Cs3LaI4Br2 in P4_2/m, tetragonal by r²SCAN -> ε_elec from r2SCAN 3.21
barium magnesium carbonate in R-3, rhombohedral by r²SCAN -> ε_elec from r2SCAN 2.69
LaNbO4 in Cmc21 by r²SCAN -> ε_elec from r2SCAN 5.01
lutetium arsenate in I4_1/a, tetragonal by r²SCAN -> ε_elec from r2SCAN 3.79